Calculated properties

compound & symmetry & theory & result \\
\hline
LaNi$_2$Zn intermetallic & Pmmn, #59 & r²SCAN & resistivity times mean free path along worst axis 40.6 ×10⁻¹⁶ Ω m² \\
CaCe$_2$Se$_2$F$_4$ & I4/mmm, #139 & r²SCAN & nearest neighbours (Ca–F) 2.40 Å; nearest neighbours (Ce–F) 2.58 Å; nearest neighbours (Ce–Se) 3.01 Å \\
NaAgFeBr$_5$ (sodium silver iron bromide) & C2/c, #15 & r2SCAN+U+rVV10 & nearest neighbours (Fe–Br) 2.35 Å; nearest neighbours (Ag–Br) 2.59 Å; nearest neighbours (Na–Br) 2.84 Å \\
La$_4$Ag$_3$In intermetallic & R-3m, #166 & r²SCAN & elastic constant (C11) 77.4 GPa; elastic constant (C12) 45.2 GPa; elastic constant (C13) 35.8 GPa; elastic constant (C33) 87.6 GPa; elastic constant (C44) 13.9 GPa; elastic constant (C14) -7.3 GPa \\
Y$_3$RhIr$_2$Zn$_2$Sn & Amm2, #38 & r²SCAN & energy of formation -0.77 eV per atom \\
Y$_2$CuInTe$_4$ (yttrium copper indium telluride) & Cmcm, #63 & r2SCAN+rVV10 & energy of formation -1.10 eV per atom \\
Tl2In2Se3 & C2/m & r2SCAN+rVV10 & states at Fermi level with spin-orbit coupling 0.016 per eV per atom \\
TlAgNpSe3 & Cmcm & r2SCAN+rVV10 & hole mass (along a) 1.4 m_e; hole mass (along b) 2.1 m_e; hole mass (along c) 4.1 m_e \\
FrLiMoO4 & F-43m & r2SCAN+U & electron density of states mass 5.4 m_e; effective density of conduction states at 300 K 3.1e+20 per cm³; distance to the next conduction band 0.07 eV; hole mass 4.2 m_e; hole density of states mass 17 m_e; effective density of valence states at 300 K 1.8e+21 per cm³ \\
ScTi$_5$N$_4$ (scandium titanium nitride) & C2/m, #12 & r²SCAN & mean Bader basin volume (Sc) 8.2 Å³; mean Bader basin volume (Ti) 12.1 Å³; mean Bader basin volume (N) 12.0 Å³ \\
Ba3In2Ge2 & Immm & r²SCAN & quadrupole coupling size (Ge) 26.7 MHz; highest NQR line (Ge) 4.31 MHz \\
BaSrZrSnO$_6$ & F-43m, #216 & r²SCAN & field gradient Vzz (Ba) 0.00 ×10²¹ V/m²; field gradient Vzz (Sr) 0.00 ×10²¹ V/m²; field gradient Vzz (Zr) 0.00 ×10²¹ V/m²; field gradient Vzz (Sn) 0.00 ×10²¹ V/m²; field gradient Vzz (O) 4.12 ×10²¹ V/m²; field gradient's asymmetry (O) 0.35 \\
Sr$_3$Co$_4$Ge$_4$ (strontium cobalt germanide) & I-43m, #217 & r²SCAN & volume 19.1 Å³ per atom \\
MgRuZn & Imma & r²SCAN & plasma frequency 5.20 eV; rms Fermi velocity 6.07 ×10⁵ m/s; resistivity times mean free path 11.6 ×10⁻¹⁶ Ω m²; lowest plasma frequency 4.58 eV; highest plasma frequency 5.58 eV; resistivity times mean free path along best axis 9.34 ×10⁻¹⁶ Ω m² \\
NaYMnWO$_6$ & P2$_1$, #4 & r2SCAN+U & largest spin moment within a sphere 4.16 μB; best other order less best altermagnet -2.1 meV per magnetic atom \\
CaAg$_2$Zn$_3$ intermetallic & P6/mmm, #191 & r²SCAN & energy of formation -0.24 eV per atom \\
Na$_4$GaCl$_5$ (sodium gallium chloride) & C2/m, #12 & r²SCAN & mean Bader charge (Na) 0.88 e; mean Bader charge (Ga) 0.72 e; mean Bader charge (Cl) -0.85 e \\
BiAsS3 & Pnma & r2SCAN+rVV10 & electrons per atom (filled shells, S 3p) 4.5; band centre from the valence band top (filled shells, S 3p) -2.67 eV \\
RbTlI$_2$ (rubidium thallium iodide) & P4/mmm, #123 & r2SCAN+rVV10 & electrons per atom (filled shells, Rb 4p) 6.0; band centre from the valence band top (filled shells, Rb 4p) -10.02 eV; electrons per atom (filled shells, Tl 6s) 1.9; band centre from the valence band top (filled shells, Tl 6s) -4.15 eV; electrons per atom (filled shells, Tl 6p) 0.9; electrons per atom (filled shells, I 5p) 5.5 \\
KLiSnF$_6$ (potassium lithium tin fluoride) & P-31c, #163 & r²SCAN & field gradient Vzz (K) -1.57 ×10²¹ V/m²; field gradient's asymmetry (K) 0.00; quadrupole coupling size (K) 2.30 MHz; highest NQR line (K) 1.15 MHz; field gradient Vzz (Li) -0.038 ×10²¹ V/m²; field gradient's asymmetry (Li) 0.00 \\
PdAgAu2 & P4/mmm & r²SCAN & resistivity times mean free path along worst axis 13.2 ×10⁻¹⁶ Ω m² \\
NaCuTiO$_3$ (sodium copper titanium oxide) & Pnma, #62 & r²SCAN & electrons per atom (filled shells, Cu 3d) 9.6; band centre from the valence band top (filled shells, Cu 3d) -1.68 eV; electrons per atom (filled shells, Ti 3d) 2.0; band centre from the valence band top (filled shells, Ti 3d) -4.44 eV; electrons per atom (filled shells, O 2p) 5.0; band centre from the valence band top (filled shells, O 2p) -3.86 eV \\
Mn$_3$Co intermetallic & P-1, #2 & r²SCAN & resistivity times mean free path along worst axis 52.2 ×10⁻¹⁶ Ω m² \\
AgZn$_2$AlO$_4$ (silver zinc aluminum oxide) & I-42m, #121 & r²SCAN & bulk over shear modulus 4.22; longitudinal sound speed 5.71 km/s; transverse sound speed 2.43 km/s; mean sound speed 2.74 km/s; Debye temperature 355 K; minimum lattice thermal conductivity 1.1 W/(m K) \\